Co₄Al₂Si₃Ge in Cm, no. 8 was studied in r2SCAN, where its density of states within about 0.2 eV of the Fermi level equals 0.293 states/eV per atom.

HfAlIr2 in Fm-3m was studied in PBEsol+SOC, where its density of states within about 0.2 eV of the Fermi level equals 0.806 states/eV per atom.

Co4Pd3Ni3 in P3m1 (-2% uniaxial strain along [11-20]) was studied in HSE06, where its density of states within about 0.2 eV of the Fermi level equals 0.334 states/eV per atom, its spin polarisation near the Fermi level equals -29.77 % and its largest spin moment on one atom equals 2.252 μB.

Within PBEsol, the Ru-Ni-Cu compound RuNi₅Cu₂ in P-6m2, no. 187 (at 2.5 GPa) is found to have a density of states within about 0.2 eV of the Fermi level of 1.601 states/eV per atom, a spin polarisation near the Fermi level of -63.97 % and a largest spin moment on one atom of 0.722 μB.